{"formula": "SrCoGa4 (102)", "sg": "Pmma, No. 51", "case": "spin polarisation off", "xc": "r2SCAN", "surface energy [J/m^2]": 1.1}
{"formula": "CuAu-I ordered InGaAs2", "xc": "r2SCAN+rVV10 with independent particles and HSE06's gap, at long wavelengths", "static birefringence Δn (IPA)": 0.016, "index of refraction n(λ → ∞) at the independent-particle level": 3.39}